Computed values

formula	symmetry	system	functional	remark	result
rhenium chloride (ReCl6)	P-31m	under biaxial strain of +2% in the (0001) plane	PBEsol+SOC	-	density of states within about 0.2 eV of the Fermi level 0.688 states/eV per atom; largest spin moment on one atom 0.580 μB; largest orbital moment on one atom, in size 0.186 μB
zinc chromium oxide (Zn2CrO4)	C2/c	-	MACE-MPA-0 (machine-learned potential)	without LO-TO splitting	highest zone-center phonon 674 cm-1
intermetallic Ta2PtAl3	R-3m	-	HSE	-	lowest optical phonon at the zone centre (negative if imaginary) 91.98 cm⁻¹
Sn2SiSe3S	Cm	Cm ordered phase, 39% dissimilar pairs	GGA-PBEsol	-	formation energy -0.39 eV/atom